Task: estimate the DFT-r2SCAN result for Ti3TaC4 [Pm-3m].
Answer: mean atomic volume 10.4 A^3/atom

Q: What does r2SCAN with HSE06 band edges give for NiSi2 on a Si (110) substrate, with Mo segregation (remark: this method failed a lab check: a barrier's change on adding atoms)?
A: The n-SBH is 0.304 eV and the p-SBH is 0.815 eV.

Task: estimate the r2SCAN+rVV10 with HSE06 band edges result for cubic BaSnO3 (110) with a monoclinic SrBi2O4 (100) overlayer, coincidence cell 3.
Answer: band offset VBM(SrBi2O4) − VBM(BaSnO3) 1.59 eV and band offset CBM(SrBi2O4) − CBM(BaSnO3) 2.54 eV

Q: What does r2SCAN+rVV10 with HSE06 band edges give for Au (111) deposited on valentinite-type Sb2O3 (100)?
A: The n-SBH is 1.33 eV.

Task: estimate the DFT-r2SCAN result for Hf5Te4 [I4/m].
Answer: bulk modulus 83 GPa

Task: estimate the r2SCAN+rVV10 with HSE06 band edges result for a cubic Cu (100) contact to orthorhombic Sr2Si (001) (remark: this method failed a lab check: a barrier's change between two metals on one substrate).
Answer: n-SBH 0.269 eV and p-SBH 0.523 eV

Q: What does r2SCAN+rVV10 with HSE06 band edges give for TiO2 (100) [P42/mnm] with a tetragonal InGaSb2 (001) [zincblende (100)] overlayer, coincidence cell 3?
A: The band offset VBM(InGaSb2) − VBM(TiO2) is 3.30 eV and the band offset CBM(InGaSb2) − CBM(TiO2) is 0.0384 eV.

Task: estimate the r2SCAN+rVV10 result for cubic Co2FeGa (110) covered by cubic Pd3Sn (110).
Answer: work of separation 3.50 J m⁻², shortest distance across the interface 2.50 Å and contact potential difference -0.407 eV

Q: What does r2SCAN+rVV10 give for P-3m1 ZrSe2(0001) on R-3m Al4C3(0001)?
A: The work of separation is 0.417 J m⁻², the shortest distance across the interface is 2.90 Å and the interfacial dipole energy is 1.13 eV.

Q: What does r2SCAN+rVV10 with HSE06 band edges give for a cubic RuAl (110) contact to orthorhombic AlO2H (100) (remark: this method failed a lab check: a barrier's change between two metals on one substrate)?
A: The n-SBH is 2.95 eV and the p-SBH is 4.90 eV.

Task: estimate the r2SCAN+rVV10 result for P63/mcm Zr5Al3C(10-10) on P4/nmm SnO(001).
Answer: shortest distance across the interface 2.89 Å and interfacial dipole energy 0.472 eV

Q: What does r2SCAN+rVV10 with HSE06 band edges give for 1L-PtSe2/1L-PtSeS?
A: The band offset CBM(PtSe2) − CBM(PtSeS) is 0.365 eV.

Q: What does r2SCAN+rVV10 give for tetragonal CoF2 (101) covered by trigonal SrMg2Bi2 (0001)?
A: The work of separation is 0.836 J m⁻², the shortest distance across the interface is 1.96 Å and the interfacial dipole energy is -0.784 eV.

Q: What does r2SCAN+rVV10 with HSE06 band edges give for Ama2 Sr2SnS4(100) on F-43m CdSe(110)?
A: The band offset VBM(Sr2SnS4) − VBM(CdSe) is -0.832 eV and the band offset CBM(Sr2SnS4) − CBM(CdSe) is 1.36 eV.

Q: What does r2SCAN+rVV10 with HSE06 band edges give for cubic ZnSe (110) with a hexagonal CuScO2 (11-22) overlayer, coincidence cell 2?
A: The band offset VBM(CuScO2) − VBM(ZnSe) is -0.320 eV and the band offset CBM(CuScO2) − CBM(ZnSe) is 0.991 eV.

Task: estimate the r2SCAN+rVV10 result for a PtTe contact to 1L MoS2.
Answer: unrelaxed work of separation W_sep 0.340 J m⁻², interfacial separation d_int 3.35 Å, work function Φ of the contact 4.78 eV and sheet-induced vacuum level shift 0.196 eV

Task: estimate the r2SCAN+rVV10 result for orthorhombic Sr2Ta2O7 (010) covered by orthorhombic CaZrO3 (001).
Answer: work of separation 1.10 J m⁻², shortest distance across the interface 2.36 Å and interfacial dipole energy 0.173 eV

Task: estimate the r2SCAN+rVV10 with HSE06 band edges result for orthorhombic PtF4 (010) with a tetragonal MgF2 (101) overlayer.
Answer: band offset VBM(MgF2) − VBM(PtF4) -2.52 eV and band offset CBM(MgF2) − CBM(PtF4) 3.81 eV

Task: estimate the r2SCAN+rVV10 result for trigonal Si3N4 (10-10) covered by orthorhombic P (010).
Answer: work of separation 0.912 J m⁻², shortest distance across the interface 2.36 Å and interfacial dipole energy -0.864 eV

Task: estimate the r2SCAN+rVV10 with HSE06 band edges result for SiO2 (001) [P41212] with a tetragonal ZrO2 (100) overlayer, coincidence cell 3.
Answer: band offset VBM(ZrO2) − VBM(SiO2) 0.614 eV and band offset CBM(ZrO2) − CBM(SiO2) -1.25 eV

Q: What does r2SCAN+rVV10 with HSE06 band edges give for I-42m Cu2ZnSiTe4(001) on P-4m2 AlInAs2(100) [zincblende (110)], fit 3?
A: The band offset VBM(Cu2ZnSiTe4) − VBM(AlInAs2) is 0.722 eV and the band offset CBM(Cu2ZnSiTe4) − CBM(AlInAs2) is 0.202 eV.

Q: What does a dielectric-dependent hybrid + SOC give for the junction between BiAl0.5Sc0.5O3 and LaAl0.75Sc0.25O3, pseudomorphic on SrTiO3(001) (remark: this method failed a lab check: barrier for electrons)?
A: The band offset CBM(LaAl0.75Sc0.25O3) − CBM(BiAl0.5Sc0.5O3) is 1.87 eV.

Task: estimate the r2SCAN+rVV10 result for rhombohedral NaLuS2 (10-14) covered by cubic SrPd2 (100) (remark: this method failed a lab check: work of separation).
Answer: work of separation 1.13 J m⁻²

Task: estimate the r2SCAN+rVV10 with HSE06 band edges result for a cubic Ni (100) contact to cubic BaO (100) (remark: this method failed a lab check: a barrier's change between two metals on one substrate).
Answer: n-SBH 1.31 eV and p-SBH 1.92 eV